Relaxed structures from a DFT study of the etch step (*N)SiF3 + PF3(g) → *N(PF2) + SiF4(g) (PF3 breaking the last Si-N back bond; once the site has reacted with 2 HF) on β-Si3N4(0001) with 6.0 NH2 and 6.0 NH per nm²

They can include metastable forms, forms that only their symmetry keeps from distorting, and reference structures, such as a clean host or a free molecule. Many lattices were held, and may come from another functional. Learned potentials proposed many of the starting structures, and made any amorphous part.

A slab (6 F, 45 H, 68 N, 1 P and 45 Si atoms), relaxed in r2SCAN+rVV10 with the first 60 atoms held:
165
Lattice="13.1581 0 0 -6.5791 11.3953 0 0 0 25" pbc="T T F"
H 10.91 0.98 6
H 6.86 1.36 6
H 1.97 1.46 6
H 4.33 4.77 6
H 0.28 5.16 6
H 8.55 5.26 6
H -2.25 8.57 6
H 6.86 8.96 6
H 1.97 9.06 6
H 4.55 1.87 6.36
H -0.66 2.73 6.36
H 9.27 3 6.36
H -2.03 5.66 6.36
H 5.92 6.52 6.36
H 2.69 6.8 6.36
H 4.55 9.46 6.36
H -0.66 10.32 6.36
H -3.89 10.6 6.36
N 8.77 0 7.2
Si 10.49 0.21 7.2
Si 7.73 1.38 7.2
Si 1.52 2.21 7.2
N -0.2 2.39 7.2
N 4.61 2.43 7.2
N 8.75 2.78 7.2
N 2.19 3.8 7.2
Si 3.91 4.01 7.2
Si 1.15 5.18 7.2
Si 8.1 6.01 7.2
N -1.97 6.22 7.2
N 6.38 6.19 7.2
N 2.17 6.58 7.2
N 8.768 7.6 7.2
Si -2.67 7.81 7.2
Si 7.73 8.98 7.2
Si 1.52 9.8 7.2
N -0.2 9.99 7.2
N 4.61 10.02 7.2
N -4.41 10.38 7.2
N 4.39 0 8.65
N 10.98 1.02 8.65
N 1.97 1.37 8.65
N 6.78 1.41 8.65
Si 5.06 1.59 8.65
Si -1.15 2.42 8.65
Si 9.25 3.59 8.65
N -2.19 3.8 8.65
N 4.41 4.82 8.65
N 0.2 5.2 8.65
N 8.55 5.17 8.65
Si -1.52 5.39 8.65
Si 5.43 6.22 8.65
Si 2.67 7.38 8.65
N 4.39 7.6 8.65
N -2.17 8.62 8.65
N 1.97 8.97 8.65
N 6.78 9 8.65
Si 5.06 9.19 8.65
Si -1.15 10.02 8.65
Si -3.91 11.18 8.65
N 8.77 0.005 10.126
Si 10.49 0.201 10.101
Si 7.739 1.396 10.101
Si 1.5 2.211 10.096
N -0.223 2.399 10.093
N 4.631 2.422 10.091
N 8.759 2.799 10.098
Si 3.917 3.999 10.115
Si 1.156 5.187 10.121
Si 8.086 6.003 10.103
N -1.937 6.215 10.102
N 6.359 6.182 10.095
N 2.178 6.591 10.096
N -4.382 7.589 10.132
Si -2.659 7.796 10.105
Si 7.742 8.98 10.101
Si 1.508 9.812 10.098
N -0.215 9.984 10.095
N 4.62 10.015 10.094
N -4.383 10.367 10.091
N 2.195 3.801 10.179
N 2.008 1.333 11.453
Si 5.075 1.572 11.537
Si 2.679 7.419 11.538
N 1.963 8.986 11.55
Si -3.891 11.175 11.549
N 10.983 1.003 11.552
N 6.796 1.419 11.554
Si -1.169 2.41 11.553
Si 9.248 3.607 11.559
N -2.189 3.805 11.649
N 4.396 4.808 11.584
N 0.24 5.209 11.607
N 8.536 5.18 11.557
Si -1.495 5.385 11.568
Si 5.416 6.218 11.553
N 4.394 7.611 11.64
N -2.163 8.598 11.56
N 6.806 9.031 11.559
Si 5.088 9.2 11.556
Si -1.148 9.993 11.56
N -2.173 11.377 11.655
H 2.194 1.951 12.237
N -0.187 2.442 12.928
N 4.521 2.442 12.891
N 8.75 2.731 12.94
N -2.053 6.246 12.935
N 6.439 6.258 12.913
N 2.205 6.537 12.916
N -0.147 9.995 12.944
N 4.574 10.065 12.939
Si 10.475 0.238 13.025
Si 7.719 1.368 13.02
Si 8.126 6.035 13.009
Si -2.681 7.839 13.028
Si 7.727 8.991 13.032
Si 1.548 9.808 13.018
N -4.429 10.375 12.963
Si 3.996 4.044 13.091
Si 1.151 5.205 13.093
N 8.769 0.004 13.18
H 0.388 1.648 13.165
N -4.384 7.625 13.183
H 9.505 2.681 13.625
N 2.296 3.951 13.597
H -2.529 5.615 13.585
H 2.92 6.613 13.631
H 6.099 6.933 13.599
H 4.177 9.429 13.631
H -0.501 10.663 13.63
H 4.313 1.825 13.668
H -0.519 2.953 13.732
H -3.719 10.384 13.694
H -0.709 5.853 14.331
N 6.712 1.309 14.424
N 8.67 5.199 14.416
N -2.233 8.723 14.44
N 6.726 8.883 14.433
N 2.108 8.972 14.428
N 10.867 1.12 14.458
H 8.386 4.238 14.548
N 4.694 4.687 14.519
H 5.666 4.963 14.481
N 0.117 5.278 14.464
H 6.117 2.101 14.634
H 1.699 8.065 14.61
H -1.252 8.909 14.595
H 6.049 9.605 14.63
H 11.828 1.299 14.71
Si 2.118 3.277 15.13
H 4.174 5.298 15.132
H 10.349 0.811 15.271
H 7.189 1.003 15.263
H 8.643 5.723 15.28
H -2.691 8.416 15.289
H 7.16 8.519 15.269
H 2.095 9.54 15.267
F 3.226 2.181 15.441
H 0.552 5.488 15.354
F 0.787 2.479 15.47
F 2.229 4.343 16.305
P -5.02 11.062 16.449
F 6.569 11.159 16.627
F -4.841 9.645 17.145
F 1.94 0.536 17.706

A slab (2 F, 45 H, 68 N, 1 P and 44 Si atoms), relaxed in r2SCAN+rVV10 with the first 60 atoms held:
160
Lattice="13.1581 0 0 -6.5791 11.3953 0 0 0 25" pbc="T T F"
H 10.91 0.98 6
H 6.86 1.36 6
H 1.97 1.46 6
H 4.33 4.77 6
H 0.28 5.16 6
H 8.55 5.26 6
H -2.25 8.57 6
H 6.86 8.96 6
H 1.97 9.06 6
H 4.55 1.87 6.36
H -0.66 2.73 6.36
H 9.27 3 6.36
H -2.03 5.66 6.36
H 5.92 6.52 6.36
H 2.69 6.8 6.36
H 4.55 9.46 6.36
H -0.66 10.32 6.36
H -3.89 10.6 6.36
N 8.77 0 7.2
Si 10.49 0.21 7.2
Si 7.73 1.38 7.2
Si 1.52 2.21 7.2
N -0.2 2.39 7.2
N 4.61 2.43 7.2
N 8.75 2.78 7.2
N 2.19 3.8 7.2
Si 3.91 4.01 7.2
Si 1.15 5.18 7.2
Si 8.1 6.01 7.2
N -1.97 6.22 7.2
N 6.38 6.19 7.2
N 2.17 6.58 7.2
N 8.768 7.6 7.2
Si -2.67 7.81 7.2
Si 7.73 8.98 7.2
Si 1.52 9.8 7.2
N -0.2 9.99 7.2
N 4.61 10.02 7.2
N -4.41 10.38 7.2
N 4.39 0 8.65
N 10.98 1.02 8.65
N 1.97 1.37 8.65
N 6.78 1.41 8.65
Si 5.06 1.59 8.65
Si -1.15 2.42 8.65
Si 9.25 3.59 8.65
N -2.19 3.8 8.65
N 4.41 4.82 8.65
N 0.2 5.2 8.65
N 8.55 5.17 8.65
Si -1.52 5.39 8.65
Si 5.43 6.22 8.65
Si 2.67 7.38 8.65
N 4.39 7.6 8.65
N -2.17 8.62 8.65
N 1.97 8.97 8.65
N 6.78 9 8.65
Si 5.06 9.19 8.65
Si -1.15 10.02 8.65
Si -3.91 11.18 8.65
N 8.768 0.002 10.127
Si 10.487 0.199 10.099
Si 7.738 1.395 10.101
Si 1.5 2.212 10.096
N -0.224 2.399 10.094
N 4.632 2.422 10.09
N 8.76 2.798 10.098
Si 3.919 4 10.119
Si 1.158 5.188 10.119
Si 8.086 6.003 10.102
N -1.939 6.216 10.101
N 6.36 6.181 10.095
N 2.179 6.591 10.096
N -4.382 7.59 10.132
Si -2.66 7.798 10.105
Si 7.743 8.981 10.102
Si 1.507 9.808 10.1
N -0.215 9.984 10.094
N 4.62 10.015 10.093
N -4.381 10.368 10.093
N 2.196 3.802 10.181
N 2.007 1.334 11.453
Si 5.075 1.578 11.539
Si 2.684 7.415 11.54
N 10.976 1.001 11.55
N 6.795 1.422 11.554
Si -1.176 2.405 11.55
Si 9.247 3.607 11.559
N 4.403 4.805 11.59
N 0.235 5.211 11.601
N 8.538 5.182 11.557
Si -1.499 5.385 11.565
Si 5.419 6.218 11.554
N 4.398 7.611 11.632
N -2.162 8.6 11.558
N 1.958 8.977 11.553
N 6.808 9.036 11.56
Si 5.09 9.198 11.554
Si -1.147 9.997 11.56
Si -3.89 11.177 11.552
N -2.19 3.803 11.65
N -2.172 11.381 11.657
H 2.191 1.953 12.236
N -0.205 2.409 12.934
N 4.519 2.445 12.897
N 8.75 2.729 12.939
N -2.055 6.245 12.933
N 6.444 6.266 12.909
N 2.231 6.52 12.919
N -0.146 9.999 12.942
N 4.57 10.062 12.934
Si 10.47 0.232 13.021
Si 7.719 1.366 13.017
Si 8.128 6.041 13.007
Si -2.679 7.841 13.026
Si 7.728 8.999 13.035
Si 1.547 9.804 13.02
N -4.423 10.383 12.971
Si 3.999 4.052 13.103
Si 1.153 5.212 13.077
N 8.765 0.002 13.179
H 0.355 1.601 13.163
N -4.38 7.631 13.184
H 4.259 1.815 13.645
H 9.505 2.681 13.625
N 2.281 3.931 13.579
H -2.536 5.616 13.581
H 2.991 6.503 13.598
H 6.094 6.927 13.604
H 4.179 9.426 13.63
H -0.499 10.668 13.628
H -0.517 2.929 13.741
H -3.704 10.379 13.694
H -0.715 5.842 14.316
N 6.71 1.308 14.42
N 8.673 5.199 14.413
N -2.217 8.723 14.433
N 6.72 8.899 14.435
N 2.118 8.971 14.422
N 10.859 1.106 14.463
H 8.376 4.24 14.532
N 4.612 4.898 14.458
H 5.595 5.11 14.518
N 0.12 5.279 14.452
H 6.096 2.092 14.598
H 1.801 8.022 14.566
H -1.234 8.905 14.577
H 6.077 9.663 14.591
H 11.819 1.292 14.713
P 1.809 3.139 14.971
F 3.105 2.203 15.245
H 10.338 0.789 15.271
H 7.19 1.036 15.268
H 0.567 5.505 15.331
H 8.621 5.719 15.278
H -2.667 8.419 15.287
H 7.226 8.679 15.284
H 2.073 9.506 15.279
H 4.177 4.741 15.355
F 2.247 4.203 16.136

A slab (2 F, 45 H, 68 N, 1 P and 44 Si atoms), relaxed in r2SCAN+rVV10 with the first 60 atoms held:
160
Lattice="13.1581 0 0 -6.5791 11.3953 0 0 0 25" pbc="T T F"
H 10.91 0.98 6
H 6.86 1.36 6
H 1.97 1.46 6
H 4.33 4.77 6
H 0.28 5.16 6
H 8.55 5.26 6
H -2.25 8.57 6
H 6.86 8.96 6
H 1.97 9.06 6
H 4.55 1.87 6.36
H -0.66 2.73 6.36
H 9.27 3 6.36
H -2.03 5.66 6.36
H 5.92 6.52 6.36
H 2.69 6.8 6.36
H 4.55 9.46 6.36
H -0.66 10.32 6.36
H -3.89 10.6 6.36
N 8.77 0 7.2
Si 10.49 0.21 7.2
Si 7.73 1.38 7.2
Si 1.52 2.21 7.2
N -0.2 2.39 7.2
N 4.61 2.43 7.2
N 8.75 2.78 7.2
N 2.19 3.8 7.2
Si 3.91 4.01 7.2
Si 1.15 5.18 7.2
Si 8.1 6.01 7.2
N -1.97 6.22 7.2
N 6.38 6.19 7.2
N 2.17 6.58 7.2
N 8.768 7.6 7.2
Si -2.67 7.81 7.2
Si 7.73 8.98 7.2
Si 1.52 9.8 7.2
N -0.2 9.99 7.2
N 4.61 10.02 7.2
N -4.41 10.38 7.2
N 4.39 0 8.65
N 10.98 1.02 8.65
N 1.97 1.37 8.65
N 6.78 1.41 8.65
Si 5.06 1.59 8.65
Si -1.15 2.42 8.65
Si 9.25 3.59 8.65
N -2.19 3.8 8.65
N 4.41 4.82 8.65
N 0.2 5.2 8.65
N 8.55 5.17 8.65
Si -1.52 5.39 8.65
Si 5.43 6.22 8.65
Si 2.67 7.38 8.65
N 4.39 7.6 8.65
N -2.17 8.62 8.65
N 1.97 8.97 8.65
N 6.78 9 8.65
Si 5.06 9.19 8.65
Si -1.15 10.02 8.65
Si -3.91 11.18 8.65
N 8.766 0.003 10.133
Si 10.485 0.2 10.1
Si 7.735 1.397 10.103
Si 1.503 2.213 10.093
N -0.223 2.404 10.096
N 4.63 2.422 10.094
N 8.762 2.796 10.098
Si 3.918 4 10.116
Si 1.158 5.188 10.122
Si 8.088 6.001 10.102
N -1.938 6.215 10.101
N 6.362 6.18 10.092
N 2.178 6.591 10.095
N -4.381 7.588 10.132
Si -2.659 7.797 10.105
Si 7.744 8.978 10.1
Si 1.505 9.808 10.101
N -0.217 9.988 10.096
N 4.618 10.016 10.092
N -4.38 10.364 10.089
N 2.196 3.802 10.177
N 1.997 1.328 11.444
Si -1.171 2.405 11.55
Si 5.421 6.22 11.55
Si 2.683 7.411 11.542
Si 5.088 9.196 11.55
Si -3.896 11.174 11.549
N 10.976 1.002 11.555
N 6.79 1.431 11.559
Si 5.067 1.586 11.551
Si 9.252 3.604 11.559
N 4.405 4.807 11.583
N 0.238 5.206 11.605
N 8.54 5.177 11.555
Si -1.494 5.386 11.567
N 4.396 7.61 11.629
N -2.166 8.607 11.555
N 1.957 8.976 11.553
N 6.805 9.026 11.554
Si -1.153 10.003 11.561
N -2.184 3.801 11.656
N -2.177 11.388 11.664
H 2.121 1.921 12.255
N 4.514 2.457 12.92
N 8.756 2.724 12.939
N -2.054 6.26 12.919
N 6.451 6.272 12.901
N 2.233 6.512 12.915
N -0.15 10.001 12.942
N 4.573 10.058 12.933
Si 10.465 0.223 13.019
Si 7.718 1.366 13.018
N -0.196 2.382 12.957
Si 8.134 6.034 13.006
Si -2.683 7.847 13.023
Si 7.724 8.987 13.029
Si 1.542 9.8 13.02
N -4.433 10.364 12.951
Si 3.984 4.069 13.094
Si 1.136 5.222 13.099
N 8.762 0 13.179
H 0.23 1.487 13.17
N -4.382 7.625 13.186
H 4.192 1.813 13.634
H 9.501 2.698 13.634
N 2.263 3.93 13.582
H -2.467 5.628 13.607
H 2.986 6.502 13.603
H 6.11 6.95 13.584
H 4.181 9.421 13.627
H -0.502 10.667 13.63
H -3.762 10.43 13.712
H -0.677 2.772 13.759
N 6.711 1.309 14.422
F 2.258 1.487 14.429
N 4.584 4.965 14.426
H 5.567 5.195 14.436
N 8.666 5.191 14.418
N 0.086 5.341 14.443
H -0.648 6.035 14.391
N -2.218 8.716 14.437
N 6.717 8.887 14.431
N 2.112 8.966 14.421
N 10.863 1.076 14.48
H 8.348 4.24 14.545
H 6.081 2.083 14.586
H 1.793 8.017 14.564
H -1.237 8.902 14.588
H 6.07 9.647 14.592
H 11.82 1.136 14.794
P 1.776 2.976 14.852
H 10.274 0.79 15.253
H 7.189 1.049 15.275
H 4.241 4.681 15.331
H 8.608 5.721 15.277
H -2.682 8.428 15.288
H 7.22 8.656 15.278
H 2.066 9.501 15.278
H 0.448 5.222 15.377
F 3.031 3.128 15.885

A slab (2 F, 45 H, 68 N, 1 P and 44 Si atoms), relaxed in r2SCAN+rVV10 with the first 60 atoms held:
160
Lattice="13.1581 0 0 -6.5791 11.3953 0 0 0 25" pbc="T T F"
H 10.91 0.98 6
H 6.86 1.36 6
H 1.97 1.46 6
H 4.33 4.77 6
H 0.28 5.16 6
H 8.55 5.26 6
H -2.25 8.57 6
H 6.86 8.96 6
H 1.97 9.06 6
H 4.55 1.87 6.36
H -0.66 2.73 6.36
H 9.27 3 6.36
H -2.03 5.66 6.36
H 5.92 6.52 6.36
H 2.69 6.8 6.36
H 4.55 9.46 6.36
H -0.66 10.32 6.36
H -3.89 10.6 6.36
N 8.77 0 7.2
Si 10.49 0.21 7.2
Si 7.73 1.38 7.2
Si 1.52 2.21 7.2
N -0.2 2.39 7.2
N 4.61 2.43 7.2
N 8.75 2.78 7.2
N 2.19 3.8 7.2
Si 3.91 4.01 7.2
Si 1.15 5.18 7.2
Si 8.1 6.01 7.2
N -1.97 6.22 7.2
N 6.38 6.19 7.2
N 2.17 6.58 7.2
N 8.768 7.6 7.2
Si -2.67 7.81 7.2
Si 7.73 8.98 7.2
Si 1.52 9.8 7.2
N -0.2 9.99 7.2
N 4.61 10.02 7.2
N -4.41 10.38 7.2
N 4.39 0 8.65
N 10.98 1.02 8.65
N 1.97 1.37 8.65
N 6.78 1.41 8.65
Si 5.06 1.59 8.65
Si -1.15 2.42 8.65
Si 9.25 3.59 8.65
N -2.19 3.8 8.65
N 4.41 4.82 8.65
N 0.2 5.2 8.65
N 8.55 5.17 8.65
Si -1.52 5.39 8.65
Si 5.43 6.22 8.65
Si 2.67 7.38 8.65
N 4.39 7.6 8.65
N -2.17 8.62 8.65
N 1.97 8.97 8.65
N 6.78 9 8.65
Si 5.06 9.19 8.65
Si -1.15 10.02 8.65
Si -3.91 11.18 8.65
N 8.764 0.009 10.132
Si 10.484 0.202 10.101
Si 7.733 1.402 10.106
Si 1.507 2.21 10.086
N -0.219 2.402 10.088
N 4.636 2.425 10.094
N 8.761 2.799 10.099
Si 3.92 4 10.115
Si 1.158 5.187 10.128
Si 8.087 5.999 10.104
N -1.929 6.216 10.106
N 6.359 6.177 10.094
N 2.175 6.593 10.1
N -4.38 7.585 10.132
Si -2.658 7.796 10.106
Si 7.742 8.975 10.101
Si 1.506 9.813 10.1
N -0.216 9.987 10.095
N 4.618 10.019 10.092
N -4.381 10.36 10.086
N 2.197 3.801 10.179
N 2.052 1.334 11.425
Si -1.181 2.395 11.542
Si 2.687 7.428 11.537
Si -3.881 11.163 11.54
N 10.969 1.003 11.557
N 6.788 1.435 11.563
Si 5.067 1.586 11.553
Si 9.252 3.605 11.563
N -2.18 3.8 11.65
N 4.391 4.813 11.584
N 0.249 5.189 11.629
N 8.542 5.178 11.557
Si -1.49 5.384 11.575
Si 5.418 6.223 11.553
N 4.399 7.617 11.629
N -2.168 8.607 11.556
N 1.961 8.987 11.552
N 6.804 9.031 11.555
Si 5.087 9.206 11.556
Si -1.146 9.997 11.563
N -2.167 11.384 11.667
H 2.331 1.929 12.195
H 0.618 2.875 12.806
H 0.256 1.326 12.937
N -0.172 2.252 12.925
N 4.474 2.459 12.911
N 8.752 2.729 12.941
N -2.049 6.262 12.924
N 6.451 6.274 12.904
N 2.229 6.563 12.927
N -0.148 9.99 12.945
N 4.563 10.069 12.937
N -4.435 10.374 12.948
Si 10.459 0.24 13.033
Si 7.717 1.369 13.024
Si 8.136 6.037 13.008
Si -2.684 7.849 13.025
Si 7.724 8.994 13.03
Si 1.545 9.8 13.028
Si 3.951 4.075 13.091
Si 1.137 5.298 13.139
N 8.758 0 13.189
N -4.383 7.63 13.183
H 4.188 1.819 13.645
H 9.513 2.657 13.621
N 2.216 3.939 13.591
H -2.451 5.637 13.624
H 2.96 6.586 13.636
H 6.113 6.958 13.583
H 4.186 9.427 13.634
H -0.505 10.651 13.635
H -3.773 10.451 13.716
N 10.882 1.175 14.412
N 6.696 1.318 14.418
N 4.558 4.974 14.412
H 5.539 5.212 14.408
N 8.673 5.197 14.417
H -0.544 6.218 14.41
N -2.222 8.716 14.44
N 6.718 8.904 14.432
N 2.109 8.981 14.441
F 2.202 1.562 14.529
H 11.782 1.637 14.467
H 8.382 4.235 14.53
H 6.084 2.106 14.583
N 0.205 5.548 14.553
H 1.758 8.054 14.642
H -1.241 8.9 14.598
H 6.093 9.681 14.596
P 1.761 3.058 14.945
H -0.174 4.737 15.029
H 10.53 0.866 15.306
H 7.171 1.057 15.273
H 4.211 4.743 15.329
H 8.596 5.715 15.283
H -2.689 8.428 15.289
H 7.221 8.667 15.277
H 2.105 9.553 15.275
F 3.037 3.219 15.932

A slab (2 F, 45 H, 68 N, 1 P and 44 Si atoms), relaxed in r2SCAN+rVV10 with the first 60 atoms held:
160
Lattice="13.1581 0 0 -6.5791 11.3953 0 0 0 25" pbc="T T F"
H 10.91 0.98 6
H 6.86 1.36 6
H 1.97 1.46 6
H 4.33 4.77 6
H 0.28 5.16 6
H 8.55 5.26 6
H -2.25 8.57 6
H 6.86 8.96 6
H 1.97 9.06 6
H 4.55 1.87 6.36
H -0.66 2.73 6.36
H 9.27 3 6.36
H -2.03 5.66 6.36
H 5.92 6.52 6.36
H 2.69 6.8 6.36
H 4.55 9.46 6.36
H -0.66 10.32 6.36
H -3.89 10.6 6.36
N 8.77 0 7.2
Si 10.49 0.21 7.2
Si 7.73 1.38 7.2
Si 1.52 2.21 7.2
N -0.2 2.39 7.2
N 4.61 2.43 7.2
N 8.75 2.78 7.2
N 2.19 3.8 7.2
Si 3.91 4.01 7.2
Si 1.15 5.18 7.2
Si 8.1 6.01 7.2
N -1.97 6.22 7.2
N 6.38 6.19 7.2
N 2.17 6.58 7.2
N 8.768 7.6 7.2
Si -2.67 7.81 7.2
Si 7.73 8.98 7.2
Si 1.52 9.8 7.2
N -0.2 9.99 7.2
N 4.61 10.02 7.2
N -4.41 10.38 7.2
N 4.39 0 8.65
N 10.98 1.02 8.65
N 1.97 1.37 8.65
N 6.78 1.41 8.65
Si 5.06 1.59 8.65
Si -1.15 2.42 8.65
Si 9.25 3.59 8.65
N -2.19 3.8 8.65
N 4.41 4.82 8.65
N 0.2 5.2 8.65
N 8.55 5.17 8.65
Si -1.52 5.39 8.65
Si 5.43 6.22 8.65
Si 2.67 7.38 8.65
N 4.39 7.6 8.65
N -2.17 8.62 8.65
N 1.97 8.97 8.65
N 6.78 9 8.65
Si 5.06 9.19 8.65
Si -1.15 10.02 8.65
Si -3.91 11.18 8.65
N 8.765 0.004 10.13
Si 10.484 0.2 10.099
Si 7.734 1.397 10.104
Si 1.505 2.214 10.092
N -0.221 2.401 10.097
N 4.631 2.421 10.094
N 8.762 2.795 10.098
Si 3.919 4 10.115
Si 1.158 5.188 10.121
Si 8.087 6.002 10.102
N -1.939 6.214 10.102
N 6.361 6.18 10.092
N 2.178 6.591 10.093
N -4.381 7.588 10.131
Si -2.659 7.796 10.105
Si 7.743 8.978 10.1
Si 1.505 9.808 10.101
N -0.217 9.989 10.096
N 4.619 10.017 10.092
N -4.383 10.367 10.09
N 2.197 3.802 10.174
N 1.998 1.333 11.449
Si -1.171 2.405 11.547
Si 2.68 7.412 11.54
Si 5.088 9.192 11.549
Si -3.897 11.176 11.55
N 10.972 1.002 11.556
N 6.791 1.431 11.56
Si 5.067 1.586 11.553
Si 9.252 3.605 11.559
N 4.403 4.806 11.582
N 0.24 5.203 11.602
N 8.541 5.177 11.555
Si -1.489 5.385 11.569
Si 5.419 6.218 11.551
N 4.395 7.609 11.629
N -2.167 8.606 11.555
N 1.959 8.979 11.552
N 6.804 9.025 11.554
Si -1.154 10.003 11.56
N -2.185 3.801 11.66
N -2.178 11.388 11.665
H 2.176 1.941 12.24
N 4.511 2.457 12.921
N 8.755 2.722 12.938
N -2.049 6.259 12.923
N 6.45 6.268 12.902
N 2.217 6.524 12.911
N -0.152 9.998 12.941
N 4.573 10.053 12.934
Si 10.462 0.215 13.017
Si 7.716 1.364 13.02
N -0.202 2.38 12.965
Si 8.134 6.034 13.005
Si -2.682 7.847 13.023
Si 7.724 8.985 13.029
Si 1.539 9.795 13.023
N -4.434 10.363 12.951
H 0.294 1.502 13.091
Si 3.976 4.07 13.092
Si 1.137 5.228 13.106
N -4.381 7.624 13.185
N 2.181 11.394 13.181
H 4.192 1.814 13.638
H 9.489 2.722 13.644
N 2.256 3.92 13.56
H -2.467 5.632 13.611
H 2.943 6.544 13.626
H 6.107 6.943 13.587
H 4.175 9.414 13.623
H -0.51 10.653 13.636
H -3.763 10.428 13.713
H -0.799 2.555 13.766
N 6.711 1.312 14.423
F 2.21 1.497 14.443
N 4.572 4.966 14.424
H 5.554 5.193 14.45
N 8.666 5.19 14.419
H -0.579 6.115 14.372
N -2.22 8.717 14.438
N 6.718 8.881 14.431
N 2.102 8.964 14.427
N 10.891 1.051 14.487
N 0.205 5.49 14.519
H 6.08 2.084 14.59
H 8.322 4.249 14.552
H 1.758 8.029 14.603
H -1.236 8.882 14.597
H 6.061 9.632 14.59
H 11.838 0.958 14.833
P 1.761 2.999 14.849
H -0.084 4.704 15.086
H 10.251 0.825 15.238
H 7.172 1.03 15.278
H 4.202 4.717 15.329
H 8.604 5.728 15.274
H -2.685 8.419 15.285
H 7.22 8.654 15.28
H 2.089 9.516 15.275
F 3.013 3.136 15.878

A slab (2 F, 45 H, 68 N, 1 P and 44 Si atoms), relaxed in r2SCAN+rVV10 with the first 60 atoms held:
160
Lattice="13.1581 0 0 -6.5791 11.3953 0 0 0 25" pbc="T T F"
H 10.91 0.98 6
H 6.86 1.36 6
H 1.97 1.46 6
H 4.33 4.77 6
H 0.28 5.16 6
H 8.55 5.26 6
H -2.25 8.57 6
H 6.86 8.96 6
H 1.97 9.06 6
H 4.55 1.87 6.36
H -0.66 2.73 6.36
H 9.27 3 6.36
H -2.03 5.66 6.36
H 5.92 6.52 6.36
H 2.69 6.8 6.36
H 4.55 9.46 6.36
H -0.66 10.32 6.36
H -3.89 10.6 6.36
N 8.77 0 7.2
Si 10.49 0.21 7.2
Si 7.73 1.38 7.2
Si 1.52 2.21 7.2
N -0.2 2.39 7.2
N 4.61 2.43 7.2
N 8.75 2.78 7.2
N 2.19 3.8 7.2
Si 3.91 4.01 7.2
Si 1.15 5.18 7.2
Si 8.1 6.01 7.2
N -1.97 6.22 7.2
N 6.38 6.19 7.2
N 2.17 6.58 7.2
N 8.768 7.6 7.2
Si -2.67 7.81 7.2
Si 7.73 8.98 7.2
Si 1.52 9.8 7.2
N -0.2 9.99 7.2
N 4.61 10.02 7.2
N -4.41 10.38 7.2
N 4.39 0 8.65
N 10.98 1.02 8.65
N 1.97 1.37 8.65
N 6.78 1.41 8.65
Si 5.06 1.59 8.65
Si -1.15 2.42 8.65
Si 9.25 3.59 8.65
N -2.19 3.8 8.65
N 4.41 4.82 8.65
N 0.2 5.2 8.65
N 8.55 5.17 8.65
Si -1.52 5.39 8.65
Si 5.43 6.22 8.65
Si 2.67 7.38 8.65
N 4.39 7.6 8.65
N -2.17 8.62 8.65
N 1.97 8.97 8.65
N 6.78 9 8.65
Si 5.06 9.19 8.65
Si -1.15 10.02 8.65
Si -3.91 11.18 8.65
N 8.767 0.003 10.134
Si 10.486 0.201 10.101
Si 7.735 1.396 10.104
Si 1.503 2.214 10.089
N -0.223 2.406 10.096
N 4.629 2.423 10.096
N 8.762 2.796 10.099
Si 3.915 4.001 10.113
Si 1.157 5.186 10.122
Si 8.087 6.002 10.103
N -1.935 6.216 10.102
N 6.361 6.183 10.092
N 2.176 6.591 10.095
N -4.381 7.586 10.131
Si -2.659 7.797 10.105
Si 7.744 8.977 10.1
Si 1.507 9.806 10.101
N -0.216 9.988 10.095
N 4.618 10.017 10.093
N -4.373 10.356 10.086
N 2.196 3.801 10.169
N 1.991 1.313 11.428
Si -1.174 2.411 11.546
Si 5.42 6.222 11.55
Si 2.678 7.405 11.546
Si -3.892 11.168 11.546
N 10.978 1.003 11.558
N 6.791 1.425 11.56
Si 5.067 1.587 11.552
Si 9.251 3.609 11.559
N 4.399 4.814 11.577
N 0.241 5.192 11.605
N 8.538 5.179 11.557
Si -1.488 5.389 11.569
N 4.394 7.611 11.633
N -2.171 8.611 11.554
N 1.956 8.974 11.554
N 6.805 9.029 11.555
Si 5.087 9.195 11.55
Si -1.152 10.002 11.559
N -2.186 3.805 11.656
N -2.175 11.388 11.664
H 2.069 1.878 12.264
N 4.537 2.473 12.922
N 8.754 2.727 12.939
N -2.048 6.268 12.916
N 6.447 6.266 12.905
N 2.221 6.506 12.917
N -0.151 9.997 12.942
N 4.574 10.061 12.934
Si 10.463 0.223 13.021
Si 7.72 1.367 13.017
N -0.198 2.369 12.964
Si 8.133 6.037 13.008
Si -2.684 7.848 13.021
Si 7.723 8.992 13.03
Si 1.541 9.797 13.021
N -4.434 10.374 12.958
Si 3.981 4.085 13.089
Si 1.137 5.199 13.108
H 0.126 1.432 13.184
N -4.384 7.63 13.185
N 2.18 11.394 13.18
H 9.498 2.704 13.635
N 2.268 3.92 13.556
H -2.428 5.637 13.622
H 2.962 6.513 13.617
H 6.102 6.939 13.591
H 4.186 9.421 13.628
H -0.518 10.644 13.639
H 4.451 1.858 13.724
H -3.748 10.421 13.708
H -0.693 2.773 13.752
N 6.728 1.328 14.437
N 4.565 4.97 14.439
N 8.667 5.196 14.419
N 0.087 5.32 14.443
H -0.597 6.061 14.449
N -2.221 8.719 14.437
N 6.715 8.893 14.432
N 2.109 8.966 14.423
N 10.856 1.077 14.482
P 2.007 2.537 14.47
H 8.354 4.243 14.545
H 5.548 5.191 14.487
H 1.787 8.02 14.583
H -1.237 8.882 14.595
H 6.071 9.655 14.59
H 6.209 2.162 14.677
H 11.805 1.142 14.819
H 10.246 0.819 15.248
H 7.199 0.968 15.258
H 4.186 4.674 15.327
H 8.609 5.724 15.281
H -2.689 8.423 15.284
H 7.222 8.669 15.279
H 2.107 9.506 15.278
H 0.405 5.046 15.357
F 0.864 2.969 15.516
F 3.199 2.72 15.58
